Calculated properties

compound  case  method  remark  result
α-quartz SiO2(0001) with 9.7 geminal silanols per nm²  band of the antisymmetric Hf-Cl stretch of Cl bonded to Hf (2 modes per cell) at the reacting site after the step O-H* + HfCl4 → O-HfCl3* + HCl, 1.4 nm² cell  PBEsol  such values missed their lab check in r2SCAN+rVV10; the product may have lower forms; less sure, as it couples to atoms that were held  harmonic wavenumber (intensity-weighted mean) 369 cm-1
freestanding (111)-oriented nonpolar Pbcn HfO$_{2}$ thin film with a thickness of 5 cation layers  indexed on a 4.9 × 5.7 × 5.2 Å cell, at +1.5% biaxial strain, bare  LDA on r²SCAN+rVV10 geometries  not checked against measurements; it may have no barrier to the lower form; only metastable  surface energy (mean of both faces, relative to the equally strained crystal) 1.56 J/m²; energy relative to the bulk monoclinic (P21/c) phase without strain 699.6 meV per cation; magnitude of the difference between its faces' vacuum levels 0.00 eV